r2SCAN predicts that a (001) slab of Al3CuAs2Te2 (P-4m2) has an ionization potential of 5.61 eV.
r2SCAN gives a (10-1) slab of WCdMg2O6 (P21) an ionization potential of 7.00 eV.